Compound	Space group	System	Functional	Remark	Classical barrier to electron trapping by the defect in charge state -1, from configuration-coordinate curves [eV]
HfO2	Pca21	Mg on Hf's site, net spin 1 μB at charge -1 and 0 μB at charge -2	r2SCAN meta-GGA	one charge is never the lowest (negative U); such barriers missed their lab check, and real ones can be far lower	2.17